Calculated properties

formula; space group; case; theory; remark; result
TaMoSe₄; P-6m2; substitutional Bi on the Se site (Bi_Se) (next to 3 Mo), 1 in 16; LDA; doubtful; density of states within about 0.4 eV of the Fermi level 0.525 states/eV per atom
beta-AgMgSb; -; substitutional Se on the Sb site (Se_Sb), 1 in 8; PBE; -; density of states within about 0.4 eV of the Fermi level 0.275 states/eV per atom
Si₄GeC₃; P-43m; neutral native C interstitial (Cᵢ), 32-atom cell; PBE; doubtful; density of states within about 0.4 eV of the Fermi level 0.193 states/eV per atom
Ti2HfCN2; C2; -; r²SCAN; -; density of states within about 0.4 eV of the Fermi level 0.345 states/eV per atom
wolfram; Im-3m; substitutional Ti impurity (Ti_W), 1 in 32; PBE; -; density of states within about 0.4 eV of the Fermi level 0.441 states/eV per atom
NbWC; P4/nmm; -; r²SCAN; -; density of states within about 0.4 eV of the Fermi level 0.482 states/eV per atom
CoNiSi₄; R-3m; substitutional Ge on the Si site (Ge_Si) (4-fold site), 1 in 16; PBEsol; -; density of states within about 0.4 eV of the Fermi level 0.199 states/eV per atom
FeMn; Pm-3m; substitutional Ni on the Mn site (Ni_Mn), 25% Ni; LDA; -; "density of states within about 0.4 eV of the Fermi level 1.772 states/eV per atom; spin polarisation near the Fermi level 25.47 %; net spin moment of the cell 10.94 μB; largest spin moment on one atom 1.612 μB"
Ta₂Nb₃TiC₆; Pm; substitutional Cl on the C site (Cl_C) (next to 1 Nb, 4 Ta and 1 Ti), 16.7% Cl; r2SCAN+rVV10; -; density of states within about 0.4 eV of the Fermi level 0.408 states/eV per atom
Sn₂Si₄C₃Ge₃; P3m1; -; PBEsol; -; density of states within about 0.4 eV of the Fermi level 0.119 states/eV per atom
tantalum(III) nitride; P6₃/mmc; substitutional C on the N site (C_N), 1 in 18; PBE; -; density of states within about 0.4 eV of the Fermi level 0.203 states/eV per atom
ordered PtSe₁.₅Te₀.₅; P-3m1; -; rev-vdW-DF2; -; density of states within about 0.4 eV of the Fermi level 0.317 states/eV per atom
silver monoxide; P4₂/mmc; -; TPSS; doubtful: the average over energy may be far from the value at the Fermi level itself, and can even change the other way; density of states within about 0.4 eV of the Fermi level 0.489 states/eV per atom
SnGe; Iba2; -; PBEsol; -; "density of states within about 0.4 eV of the Fermi level 0.260 states/eV per atom; energy of mixing from Sn and Ge in the Ia-3 structure 20.71 meV/atom"
Zr₂CN; P4/mmm; -; revPBE; -; density of states within about 0.4 eV of the Fermi level 0.239 states/eV per atom
Hf₂CuZnSi₄; P-4m2; substitutional Ga on the Zn site (Ga_Zn), 1 in 4; PBEsol; -; density of states within about 0.4 eV of the Fermi level 0.186 states/eV per atom